Computed values

L12 TiAl3 in Pm-3m (+1.5% biaxial strain in the (001) plane) was studied in r2SCAN, where its 589 nm reflectivity equals 50.47 %, its RI at 589 nm equals 3.403, its 589 nm extinction coefficient equals 2.845, its RI at 193 nm equals 0.924 and its 193 nm extinction coefficient equals 3.256.
Within LAK, Rh6NdGe4 in #187 (at 16 GPa) is found to have a 589 nm reflectivity of 52.44 %, a RI at 193 nm of 1.843 and a 193 nm extinction coefficient of 1.963.
SnMnNa2Se4 in #82 was studied in DD-PBE0, where its 589 nm reflectivity equals 25.97 %, its RI at 589 nm equals 3.060, its 589 nm extinction coefficient equals 0.223, its RI at 193 nm equals 2.150 and its 193 nm extinction coefficient equals 1.643.
Within r2SCAN, RhPbO3 in #194 is found to have a 589 nm reflectivity of 23.50 %, a RI at 589 nm of 2.649, a 589 nm extinction coefficient of 0.732 and a 193 nm extinction coefficient of 2.232.
MnCo2Ge in Fm-3m (-1.6% biaxial strain in the (001) plane) was studied in PBEsol, where its 589 nm reflectivity equals 58.46 %, its RI at 589 nm equals 4.702, its 589 nm extinction coefficient equals 3.573, its RI at 193 nm equals 1.892 and its 193 nm extinction coefficient equals 1.799.
Within BEEF-vdW, Na2Zn2GeSn in P-6m2 is found to have a 589 nm reflectivity of 55.93 %, a RI at 589 nm of 4.108, a 589 nm extinction coefficient of 3.346, a RI at 193 nm of 0.553 and a 193 nm extinction coefficient of 1.611.
dicobalt nitride in #136 was studied in v2-sregTM, where its 589 nm reflectivity equals 62.41 %, its RI at 589 nm equals 3.538, its 589 nm extinction coefficient equals 4.130, its RI at 193 nm equals 0.979 and its 193 nm extinction coefficient equals 1.299.
Within PBEsol, Bi2Ti3ZrP2 in #156 is found to have a 589 nm reflectivity of 47.10 %, a RI at 589 nm of 3.408, a 589 nm extinction coefficient of 2.518, a RI at 193 nm of 1.468, a 193 nm extinction coefficient of 2.224 and a wavenumber of the lowest-lying optical phonon at the Brillouin zone centre (negative if imaginary) of 71.05 cm^-1.
MnCaO2 in #123 (in the CaFeO2 lattice) was studied in r2SCAN, where its 589 nm reflectivity equals 14.23 %, its RI at 589 nm equals 1.784, its 589 nm extinction coefficient equals 0.754, its RI at 193 nm equals 1.734 and its 193 nm extinction coefficient equals 0.878.
Nb2Mo5 in R-3m was studied in PBEsol, where its 589 nm reflectivity equals 61.31 %, its RI at 589 nm equals 3.910, its 589 nm extinction coefficient equals 4.039, its RI at 193 nm equals 0.864 and its 193 nm extinction coefficient equals 3.139.
Within PBEsol, Ga2RhV5 in #115 is found to have a 589 nm reflectivity of 61.68 %, a RI at 589 nm of 3.428 and a RI at 193 nm of 1.291.
L12 SnPt3 in #221 was studied in SCAN, where its 589 nm reflectivity equals 61.61 %, its RI at 589 nm equals 5.548, its 589 nm extinction coefficient equals 3.864, its RI at 193 nm equals 2.150 and its 193 nm extinction coefficient equals 1.593.
Sn2Hf in #63 was studied in MS2, where its 589 nm reflectivity equals 58.57 %, its RI at 589 nm equals 4.083, its 589 nm extinction coefficient equals 3.685, its RI at 193 nm equals 0.970 and its 193 nm extinction coefficient equals 2.841.
AlB2-type NbB2 in P6/mmm was studied in optPBE-vdW, where its 589 nm reflectivity equals 74.03 %, its RI at 589 nm equals 1.724, its 589 nm extinction coefficient equals 4.373, its RI at 193 nm equals 2.390 and its 193 nm extinction coefficient equals 2.329.
MoNi2S2Se4 in #156 was studied in rVV10, where its 589 nm reflectivity equals 42.91 %, its RI at 589 nm equals 3.377, its 589 nm extinction coefficient equals 2.122, its RI at 193 nm equals 1.569 and its 193 nm extinction coefficient equals 1.462.
Within PBEsol, Cu4Ge2Se3S3 in #25 (ordered Pmm2 structure with 56% unlike-atom pairs) is found to have a 589 nm reflectivity of 28.93 %, a RI at 589 nm of 2.988, a 589 nm extinction coefficient of 0.957, a RI at 193 nm of 2.184 and a 193 nm extinction coefficient of 1.738.